We ran r2SCAN on BeHg<sub>4</sub>Te<sub>5</sub> (space group I-4) and found that its enthalpy of formation is -0.24 eV/atom.

When LaNiO<sub>6</sub>I (space group P312) is calculated with r2SCAN+rVV10 (remark: doubtful: it includes the strain energy of another functional's geometry), the enthalpy of formation is -1.70 eV/atom.

We ran PBEsol on Zr<sub>5</sub>Pt<sub>3</sub> (space group P-4m2) and found that its enthalpy of formation is -0.76 eV/atom.

When SrPtZn (space group P6<sub>3</sub>/mmc) is calculated with vdW-DF2 (remark: doubtful: it includes the strain energy of another functional's geometry), the enthalpy of formation is -0.93 eV/atom.

We ran optB86b-vdW on Bi<sub>2</sub>SbTe (space group R-3m) (remark: doubtful: it includes the strain energy of another functional's geometry) and found that its enthalpy of formation is -0.04 eV/atom.

We ran PET-OMat-S (machine-learned potential) on V<sub>12</sub>Cr<sub>2</sub>FeRu (space group I4/mmm) and found that its enthalpy of formation is -0.13 eV/atom.

We ran HSE06 on V<sub>4</sub>Mo<sub>2</sub>MnFe (space group Pmm2) and found that its enthalpy of formation is 0.16 eV/atom.

When Ti3TaC2N2 (space group R-3m) is calculated with r2SCAN, the enthalpy of formation is -1.44 eV/atom.

When Ti<sub>6</sub>Ga<sub>2</sub>C (space group Fm-3m) is calculated with AM05 (remark: doubtful: it includes the strain energy of another functional's geometry), the enthalpy of formation is -0.50 eV/atom.

We ran r2SCAN on Ca<sub>2</sub>Au<sub>10</sub>AlGa (space group P-4m2) and found that its enthalpy of formation is -0.48 eV/atom.

When Au2AsPO8 (space group P-4) is calculated with rSCAN, the enthalpy of formation is -1.10 eV/atom.

We ran WC on Rh<sub>2</sub>Cu<sub>5</sub> (space group C2/c) (remark: doubtful: it includes the strain energy of another functional's geometry) and found that its enthalpy of formation is 0.07 eV/atom.